DFT results

Task: estimate the r2SCAN+rVV10//rev-vdW-DF2 result for SiH3OC(CH3)(CHC(CH3)(O))(ads) on Mo(111) (remark: the same calculation in rev-vdW-DF2 missed its lab check on binding energies; a lower, chelated state may have been missed).
Answer: Gibbs adsorption energy within the harmonic approximation at 200 °C and 10 Pa -2.79 eV, Gibbs adsorption energy within the harmonic approximation at 300 °C and 10 Pa -2.48 eV and Gibbs adsorption energy within the harmonic approximation at 400 °C and 10 Pa -2.17 eV